V2Ta3TiN6 (R32) was studied in PET-OMat-S (machine-learned potential), where its E_f equals -1.19 eV atom⁻¹.
CaMgO2 (Pmmn) was studied in r²SCAN, where its E_f equals -3.04 eV atom⁻¹.
SnZnCdSe4 (I-4) was studied in r²SCAN, where its E_f equals -0.63 eV atom⁻¹.
SnAuPd4 (C2) was studied in HSE, where its E_f equals -0.45 eV atom⁻¹.
AgAu5 (P-62m) was studied in r²SCAN, where its E_f equals -0.03 eV atom⁻¹.
Within HSE, CdHgZn2Te4 (P-42m) is found to have an E_f of -0.52 eV atom⁻¹.
SnGe2 (Imm2) was studied in MACE-MPA-0 (machine-learned potential), where its E_f equals 0.03 eV atom⁻¹.
SrAuAs (P-6m2) was studied in HSE, where its E_f equals -1.00 eV atom⁻¹.
Within BLYP, SnNi2Sb (P-6m2) is found to have an E_f of -0.16 eV atom⁻¹.
Zr5NbN6 (P4/mmm) was studied in DFT-LDA, where its E_f equals -2.05 eV atom⁻¹.
Within MS2, CdRuCaH6 (Cm) (remark: doubtful: it includes the strain energy of another functional's geometry) is found to have an E_f of -0.33 eV atom⁻¹.
Ni5Nb (P-62m) was studied in vdW-DF-cx, where its E_f equals -0.20 eV atom⁻¹.